compound  space group  case  theory  remark  result
Ni2Si  Pnma  Pd migration by the interstitial mechanism, axes b < a < c  optB86b-vdW on r²SCAN geometries  not checked against measurements; the whole cell distorts, so it may depend on the cell's size  migration barrier (along [010]) 1.32 eV; migration barrier (in all three dimensions) 1.38 eV; solution energy at the highest saddle (against bulk Pd) 4.20 eV
diffusion of the Co vacancy along the coincidence interface of B20 CoSi(001) with two sheets of graphene  -  supercell with 4:15 surface unit cells, rotation angle 15°, in-plane strains in graphene of 0.8% and -3%  RPBE+D4  the same calculation in r2SCAN missed its lab check; an idealized interface; not relaxed in its magnetic state; its electronic state is unsure; its dispersion energy is unsure; the interface was relaxed in a higher electronic state  migration barrier (along [100]) 2.09 eV
tungsten  Pm3̄n  La diffusion by exchange with a vacancy, W-site substitutional–vacancy pair, vacancy also on the W site  optB86b-vdW on r²SCAN geometries  not checked against measurements  migration barrier (along [010]) 5.22 eV; upper bound on the migration barrier (in all three dimensions) 5.73 eV; top of the highest hop in which the guest moves (above the lowest guest-vacancy pair) 5.22 eV; solute-vacancy binding energy (positive if they attract) 3.78 eV
diffusion of the pair of substitutional P and a vacancy on Si sites along the coincidence interface of tetragonal MoSi2(110) with N-terminated TiN(111)  -  matched at 4:9 surface cells, rotated by 0.1°, TiN strained by 0.9% and 0.6%  RPBE  the same calculation in r2SCAN missed its lab check; an idealized interface  migration barrier (along [-111]) 1.88 eV; migration barrier (in the plane, perpendicular to [-111]) 1.88 eV; migration barrier in the easiest direction minus the bulk's 1.11 eV; migration barrier in the easiest direction minus the bulk's, plus the segregation energy -0.07 eV
Nb2N  P-31m  Mg migration by the interstitial mechanism  PBEsol on r²SCAN geometries  not checked against measurements  migration barrier (within the (001) plane) 1.19 eV; migration barrier (in all three dimensions) 1.51 eV; solution energy at the highest saddle (against bulk Mg) 7.97 eV
titanium monosilicide  Pnma  migration of the Sn interstitial, axes b < c < a  r2SCAN  not checked against measurements  migration barrier (along [100]) 2.35 eV; migration barrier (in all three dimensions) 3.05 eV; solution energy at the highest saddle (against bulk Sn) 8.15 eV; energy of the true interstitial above the lowest form, where it takes a host atom's site 2.51 eV; migration barrier as a true interstitial, never resting on a host atom's site 0.63 eV
Ru2Al3  I4/mmm  Ge migration by the vacancy mechanism, starting from Ge on Ru's site and a vacancy of Ru, whose lowest pair has Ge moved to Al's site  PBEsol on r²SCAN geometries  not checked against measurements; an upper bound; activation energies built on it missed their lab check  migration barrier (within the (001) plane) 3.36 eV; upper bound on the migration barrier (in all three dimensions) 6.22 eV; top of the highest hop in which the guest moves (above the lowest guest-vacancy pair) 2.42 eV
niobium disilicide  P6₂22  Rh diffusion by exchange with a vacancy, Si-site substitutional–vacancy pair, vacancy also on the Si site  RPBE on r²SCAN geometries  not checked against measurements; activation energies built on it missed their lab check  migration barrier (along [001]) 1.06 eV; upper bound on the migration barrier (in all three dimensions) 1.32 eV; top of the highest hop in which the guest moves (above the lowest guest-vacancy pair) 1.06 eV